Calculated properties

InGa2S4 (space group Pm) / rev-vdW-DF2 / average nearest-neighbor distance around In (CN = 3): 2.598 angstrom / average nearest-neighbor distance around Ga (CN = 3): 2.390 angstrom